We ran r2SCAN on Dy5Pd2In4 (space group Pbam) and found that its per-atom electron population of the occupied Dy(5d) states is 2.1, its Dy 5d-band center vs. E<sub>F</sub> (occupied states) is -2.22 eV, its per-atom electron population of the occupied Pd(4d) states is 9.2, its Pd 4d-band center vs. E<sub>F</sub> (occupied states) is -3.70 eV, its per-atom electron population of the occupied In(5s) states is 1.1 and its In 5s-band center vs. E<sub>F</sub> (occupied states) is -5.80 eV.
We ran r2SCAN on PuRh<sub>3</sub>C (space group Pm-3m, #221) and found that its per-atom electron population of the occupied C(2p) states is 3.1 and its C 2p-band center vs. E<sub>F</sub> (occupied states) is -5.89 eV.
When Sr4AgAuN (space group Cmcm) is calculated with r2SCAN, the per-atom electron population of the occupied Ag(4d) states is 9.9, the Ag 4d-band center vs. E<sub>F</sub> (occupied states) is -4.87 eV, the per-atom electron population of the occupied Au(5d) states is 9.9, the Au 5d-band center vs. E<sub>F</sub> (occupied states) is -4.40 eV, the per-atom electron population of the occupied N(2p) states is 4.9 and the N 2p-band center vs. E<sub>F</sub> (occupied states) is -1.66 eV.
We ran r²SCAN+rVV10 on C21H15NO3 (space group P-1) and found that its per-atom electron population of the occupied N(2p) states is 3.6 and its VBM-referenced center of mass of the occupied N 2p partial DOS is -3.54 eV.
When Pr4Ni7In8 (space group Cmmm) is calculated with r2SCAN, the per-atom electron population of the occupied In(5p) states is 2.2 and the In 5p-band center vs. E<sub>F</sub> (occupied states) is -2.77 eV.
We ran r²SCAN+rVV10 on Rb3La3US8 (space group R-3m) and found that its per-atom electron population of the occupied Rb(4p) states is 6.0, its VBM-referenced center of mass of the occupied Rb 4p partial DOS is -11.34 eV, its per-atom electron population of the occupied La(5d) states is 1.7, its per-atom electron population of the occupied La(4f) states is 0.2, its VBM-referenced center of mass of the occupied La 4f partial DOS is -2.18 eV and its per-atom electron population of the occupied U(6d) states is 2.3.
We ran r²SCAN+rVV10 on Y<sub>3</sub>AgS (space group Pnma, #62) and found that its per-atom electron population of the occupied Y(4d) states is 2.1, its Y 4d-band center vs. E<sub>F</sub> (occupied states) is -1.96 eV, its per-atom electron population of the occupied Ag(4d) states is 9.7, its Ag 4d-band center vs. E<sub>F</sub> (occupied states) is -5.23 eV, its per-atom electron population of the occupied S(3p) states is 4.6 and its S 3p-band center vs. E<sub>F</sub> (occupied states) is -5.18 eV.
When PbNiCr<sub>2</sub>O<sub>8</sub> (space group P-3m1, #164) is calculated with r²SCAN+U, the per-atom electron population of the occupied Cr(3d) states is 3.9, the VBM-referenced center of mass of the occupied Cr 3d partial DOS is -3.69 eV, the per-atom electron population of the occupied O(2p) states is 4.7 and the VBM-referenced center of mass of the occupied O 2p partial DOS is -2.29 eV.
We ran r2SCAN on Sc<sub>4</sub>S<sub>3</sub> (space group Cmmm, #65) and found that its per-atom electron population of the occupied Sc(3d) states is 2.0, its Sc 3d-band center vs. E<sub>F</sub> (occupied states) is -2.82 eV, its per-atom electron population of the occupied S(3p) states is 4.7 and its S 3p-band center vs. E<sub>F</sub> (occupied states) is -5.63 eV.
When GaIrS (space group Pmn2<sub>1</sub>, #31) is calculated with r2SCAN, the per-atom electron population of the occupied Ga(4s) states is 1.2, the VBM-referenced center of mass of the occupied Ga 4s partial DOS is -5.86 eV, the per-atom electron population of the occupied Ga(4p) states is 1.9, the VBM-referenced center of mass of the occupied Ga 4p partial DOS is -3.44 eV, the per-atom electron population of the occupied Ir(5d) states is 7.8 and the VBM-referenced center of mass of the occupied Ir 5d partial DOS is -2.90 eV.
We ran r2SCAN on V<sub>2</sub>CrGe (space group P4<sub>2</sub>/mmc, #131) and found that its per-atom electron population of the occupied V(3d) states is 4.0, its V 3d-band center vs. E<sub>F</sub> (occupied states) is -1.65 eV, its per-atom electron population of the occupied Cr(3d) states is 5.2, its Cr 3d-band center vs. E<sub>F</sub> (occupied states) is -2.02 eV, its per-atom electron population of the occupied Ge(4s) states is 1.3 and its Ge 4s-band center vs. E<sub>F</sub> (occupied states) is -9.80 eV.
When Ac<sub>5</sub>Pu<sub>2</sub>S<sub>12</sub> (space group C2/m, #12) is calculated with r²SCAN+rVV10, the per-atom electron population of the occupied Ac(6d) states is 1.7, the per-atom electron population of the occupied Ac(5f) states is 0.5, the VBM-referenced center of mass of the occupied Ac 5f partial DOS is -2.38 eV, the per-atom electron population of the occupied Pu(6d) states is 2.5, the per-atom electron population of the occupied Pu(5f) states is 5.0 and the VBM-referenced center of mass of the occupied Pu 5f partial DOS is -1.35 eV.
We ran r2SCAN on Sc6SnAs2Te3 (space group C2/m) and found that its per-atom electron population of the occupied Te(5p) states is 4.7 and its Te 5p-band center vs. E<sub>F</sub> (occupied states) is -4.01 eV.
When SrMnAgP (space group P4/nmm, #129) is calculated with r2SCAN, the per-atom electron population of the occupied Mn(3d) states is 5.7, the Mn 3d-band center vs. E<sub>F</sub> (occupied states) is -3.68 eV, the per-atom electron population of the occupied Ag(4d) states is 9.9, the Ag 4d-band center vs. E<sub>F</sub> (occupied states) is -4.95 eV, the per-atom electron population of the occupied P(3p) states is 4.5 and the P 3p-band center vs. E<sub>F</sub> (occupied states) is -4.01 eV.
We ran r2SCAN on Cu2InSi (space group P21/m) and found that its per-atom electron population of the occupied Si(3p) states is 3.1 and its Si 3p-band center vs. E<sub>F</sub> (occupied states) is -3.80 eV.
We ran r2SCAN on Mo<sub>3</sub>PdPtN (space group P2<sub>1</sub>3, #198) and found that its per-atom electron population of the occupied Mo(4d) states is 5.0, its Mo 4d-band center vs. E<sub>F</sub> (occupied states) is -3.01 eV, its per-atom electron population of the occupied Pd(4d) states is 9.1, its Pd 4d-band center vs. E<sub>F</sub> (occupied states) is -3.90 eV, its per-atom electron population of the occupied Pt(5d) states is 8.8 and its Pt 5d-band center vs. E<sub>F</sub> (occupied states) is -4.09 eV.
When K<sub>5</sub>AgO<sub>2</sub>Cl<sub>2</sub> (space group Cmmm, #65) is calculated with r²SCAN+rVV10, the per-atom electron population of the occupied K(3p) states is 6.0, the VBM-referenced center of mass of the occupied K 3p partial DOS is -13.63 eV, the per-atom electron population of the occupied Ag(4d) states is 9.6, the VBM-referenced center of mass of the occupied Ag 4d partial DOS is -3.38 eV, the per-atom electron population of the occupied O(2p) states is 5.3 and the VBM-referenced center of mass of the occupied O 2p partial DOS is -1.24 eV.
We ran r2SCAN on Nd2Ni2In (space group P4/mbm) and found that its per-atom electron population of the occupied Nd(5d) states is 2.3, its Nd 5d-band center vs. E<sub>F</sub> (occupied states) is -2.12 eV, its per-atom electron population of the occupied Ni(3d) states is 8.9, its Ni 3d-band center vs. E<sub>F</sub> (occupied states) is -1.68 eV, its per-atom electron population of the occupied In(5s) states is 1.2 and its In 5s-band center vs. E<sub>F</sub> (occupied states) is -5.76 eV.
We ran r2SCAN on RbLuBeS<sub>3</sub> (space group Cmcm, #63) and found that its per-atom electron population of the occupied Rb(4p) states is 6.0, its VBM-referenced center of mass of the occupied Rb 4p partial DOS is -10.22 eV, its per-atom electron population of the occupied Lu(5d) states is 1.9, its per-atom electron population of the occupied Lu(4f) states is 14, its VBM-referenced center of mass of the occupied Lu 4f partial DOS is -3.57 eV and its per-atom electron population of the occupied S(3p) states is 4.8.
When Ba<sub>2</sub>InO<sub>3</sub>I (space group P4/nmm, #129) is calculated with r²SCAN+rVV10, the per-atom electron population of the occupied O(2p) states is 5.2, the VBM-referenced center of mass of the occupied O 2p partial DOS is -1.42 eV, the per-atom electron population of the occupied I(5p) states is 5.6 and the VBM-referenced center of mass of the occupied I 5p partial DOS is -1.08 eV.
We ran r2SCAN on ZnBeSe<sub>2</sub> (space group P-4m2, #115) and found that its per-atom electron population of the occupied Zn(3d) states is 10, its VBM-referenced center of mass of the occupied Zn 3d partial DOS is -6.46 eV, its per-atom electron population of the occupied Se(4p) states is 4.8 and its VBM-referenced center of mass of the occupied Se 4p partial DOS is -2.72 eV.
When K<sub>5</sub>AsS<sub>4</sub>Br<sub>2</sub> (space group Amm2, #38) is calculated with r²SCAN+rVV10, the per-atom electron population of the occupied K(3p) states is 6.0, the VBM-referenced center of mass of the occupied K 3p partial DOS is -12.90 eV, the per-atom electron population of the occupied As(4s) states is 1.4, the VBM-referenced center of mass of the occupied As 4s partial DOS is -12.51 eV, the per-atom electron population of the occupied As(4p) states is 2.7 and the per-atom electron population of the occupied S(3p) states is 4.9.
When Sr<sub>2</sub>Pt<sub>4</sub>Si<sub>2</sub>As (space group I-4m2, #119) is calculated with r2SCAN, the per-atom electron population of the occupied As(4p) states is 3.9 and the As 4p-band center vs. E<sub>F</sub> (occupied states) is -3.64 eV.
When antiperovskite Nd3InN (space group Pm-3m) is calculated with r2SCAN, the per-atom electron population of the occupied N(2p) states is 4.0 and the N 2p-band center vs. E<sub>F</sub> (occupied states) is -3.21 eV.
We ran r2SCAN on VNiGa<sub>2</sub> (space group P4/mmm, #123) and found that its per-atom electron population of the occupied Ga(4p) states is 2.4 and its Ga 4p-band center vs. E<sub>F</sub> (occupied states) is -4.28 eV.
We ran r2SCAN on Sr<sub>3</sub>RhO<sub>6</sub> (space group C2/m, #12) and found that its per-atom electron population of the occupied Rh(4d) states is 6.4, its VBM-referenced center of mass of the occupied Rh 4d partial DOS is -4.77 eV, its per-atom electron population of the occupied O(2p) states is 5.0 and its VBM-referenced center of mass of the occupied O 2p partial DOS is -1.82 eV.
When Au is calculated with r2SCAN, the per-atom electron population of the occupied Au(5d) states is 9.8 and the Au 5d-band center vs. E<sub>F</sub> (occupied states) is -4.28 eV.
We ran r2SCAN on CaIrZnIn (space group C2/m, #12) and found that its per-atom electron population of the occupied In(5p) states is 2.4 and its In 5p-band center vs. E<sub>F</sub> (occupied states) is -3.04 eV.
When PtSO4 (space group C2/c) is calculated with r2SCAN, the per-atom electron population of the occupied Pt(5d) states is 8.4, the VBM-referenced center of mass of the occupied Pt 5d partial DOS is -1.36 eV, the per-atom electron population of the occupied S(3p) states is 1.2, the VBM-referenced center of mass of the occupied S 3p partial DOS is -8.28 eV, the per-atom electron population of the occupied O(2p) states is 4.8 and the VBM-referenced center of mass of the occupied O 2p partial DOS is -5.16 eV.
When Pt<sub>6</sub>TlSn (space group P4/mmm, #123) is calculated with r2SCAN, the per-atom electron population of the occupied Sn(5s) states is 1.4, the Sn 5s-band center vs. E<sub>F</sub> (occupied states) is -7.92 eV, the per-atom electron population of the occupied Sn(5p) states is 2.4 and the Sn 5p-band center vs. E<sub>F</sub> (occupied states) is -5.22 eV.
We ran r²SCAN+rVV10 on Cs<sub>3</sub>AcTh<sub>2</sub>Te<sub>6</sub> (space group C2/m, #12) and found that its per-atom electron population of the occupied Cs(5p) states is 6.0, its Cs 5p-band center vs. E<sub>F</sub> (occupied states) is -10.34 eV, its per-atom electron population of the occupied Ac(6d) states is 2.1, its per-atom electron population of the occupied Ac(5f) states is 0.4, its Ac 5f-band center vs. E<sub>F</sub> (occupied states) is -4.17 eV and its per-atom electron population of the occupied Th(6d) states is 2.6.
We ran r²SCAN+rVV10 on Ba<sub>2</sub>IrCuN (space group P4/mmm, #123) and found that its per-atom electron population of the occupied N(2p) states is 4.2 and its N 2p-band center vs. E<sub>F</sub> (occupied states) is -4.77 eV.